DFT results

1. Pt2Al3 (space group P-3m1), freestanding 1.17 nm (10-10) film, 10-atomic-layer slab, Al termination on both surfaces, 300 K, current ∥ [0001]: RPBE on rescaled r2SCAN geometries (remark: not checked against measurements) ballistic-limit G/W 3.60 G₀/nm, area-normalized ballistic conductance 0.236 ×10¹⁵ S/m², ratio of ballistic conductance per cross-sectional area to that of the bulk 0.731, conductivity relative to bulk at the same constant relaxation time 0.583
2. non-crystalline Ga-Zn oxide of metal composition Ga:Zn = 1:2, Ga atom (bonded to 4 O; 3.33 Å from the defect) at interstitial H (charge -1; as a hydroxyl; nearest metals Zn at 2.4 Å, Zn at 2.6 Å, Zn at 2.6 Å, Zn at 2.6 Å and Zn at 2.7 Å): r2SCAN meta-GGA (remark: not checked against measurements; a learned potential made the glass; metals trap two of the electrons, and in HSE06 such forms are almost never as stable as charge +1; includes a lasting rearrangement of the glass; without the cell's charged background, about 0.2 eV higher per unit of positive charge; with the core hole its sign may differ) initial-state gallium 1s core-electron binding energy minus its mean value in the film without defects 0.17 eV, initial-state Ga 1s core-level binding energy shift relative to the same atom in the defect-free structure -0.06 eV
3. clean TiN(100) slab, surface Ti atom (bonded to 5 N, and to S of the adsorbate; level with the adsorbate-free surface's top heavy atom; one of 2 alike) beside the adsorbed product of the step H2S → SH* + H* (H2S dissociates at a bond to H), adsorbate coverage of 0.86 per nm²: r2SCAN on r2SCAN+rVV10 geometries (remark: the product may have lower forms) Ti Bader charge (ground state) 1.87 e, Ti Bader charge (core-hole state, incl. hole charge) 1.49 e
4. OH-terminated α-cristobalite SiO2(101) with 4.9 single Si-OH groups per nm², band of the Si-O stretch of O bonded to Si and Zn (mixed with the Zn-O stretch of O bonded to Si and Zn; one mode per cell) at the reacting site before the step Zn-O-H* + Hf(NMe2)4 → Zn-O-Hf(NMe2)3* + HNMe2 (earlier: ZnMe2 binds at O-H and loses Me as CH4, then H2O replaces the grafted group's Me with OH, releasing CH4), computational cell 1.6 nm² in area: r2SCAN+rVV10 (remark: such values missed their lab check in r2SCAN+rVV10) harm. freq. 1080 cm^-1, harmonic wavenumber after deuteration (H → D) 1079 cm^-1